| crystal | space group | system | theory | remark | result |
|---|---|---|---|---|---|
| TaMo6Cr | C2/m | C2/m order | r2SCAN+rVV10 | - | computed E$_g$ 0.00 eV |
| Zr2Mo3Ni | R-3m | - | r2SCAN | - | ΔE$_f$ -0.13 eV/atom |
| copper mercury germanide Cu$_9$Hg$_2$Ge | P4/mmm, No. 123 | - | PBEsol | - | bulk modulus B 145 GPa |
| intermetallic HfFe$_4$Pd | F$\bar{4}$3m, No. 216 | - | HSE06 | - | bulk modulus B 140 GPa |
| intermetallic TaMo$_7$ | P4/mmm, No. 123 | -2.4% uniaxial strain parallel to [110] | LDA | doubtful | near-Fermi-level density of states (DOS, window half-width ≈ 0.2 eV) 0.512 states/eV per atom |
| Li$_2$Al$_2$SeTe$_3$ | C2, No. 5 | - | PBEsol | doubtful | direction-averaged hole mass m$_h$ (harmonic mean) 0.450 m0 |
| intermetallic MnFe$_8$Ru$_3$Pd$_4$ | P4mm, No. 99 | - | PBEsol | doubtful | magnetization M 0.91 Bohr magnetons per atom |
| B2 BaS | - | under an applied pressure of 6 GPa | LDA | - | electron band mass 0.31 m0 |